DFT results

## Ta5MoN6 (P-6)
N12 results
computed energy gap: 0.00 eV

## InAl6N7 (No. 160), uniaxially strained by +1% along [0001], zero transverse strain
HSE12s results
computed energy gap: 2.53 eV

## FePt2Ni2 (No. 12)
OFR2 results
computed energy gap: 0.00 eV

## Sr4SbTe2Cl (No. 139)
HSE12s+SOC results
computed energy gap: 1.57 eV

## In3Al3Sb2As4 (P3m1)
r²SCAN results
computed energy gap: 0.54 eV

## WSn2 (No. 140)
HSEsol+SOC results
computed energy gap: 0.00 eV

## NaAg3SiSe4 (No. 215)
GW (G0W0 from HSE06) results
computed energy gap: 2.10 eV

## chalcopyrite ZnGeAs2 (No. 122), ε_[100] = -2%, uniaxial
mBEEF results
computed energy gap: 0.57 eV
measured: unstrained ZnGeAs2 (I-42d): band gap 1.15 eV

## Mg2CdHgZnS5 (No. 8)
HSE results
computed energy gap: 2.52 eV

## RbSrBi (P4/nmm)
rSCAN results
computed energy gap: 1.05 eV

## PdAuAgGa (No. 119)
r²SCAN results
computed energy gap: 0.00 eV

## CsLiGeF6 (P312), +3% biaxial strain in the (0001) plane
HISS results
computed energy gap: 9.62 eV